DFT results

MgCp2 on bare Al(111), undissociated, 0.91 molecules/nm²; r2SCAN+rVV10; shortest nonbonded C···Al distance between adsorbate C and surface Al 3.34 Å; largest change in Mg-C bond length on adsorption 0.016 Å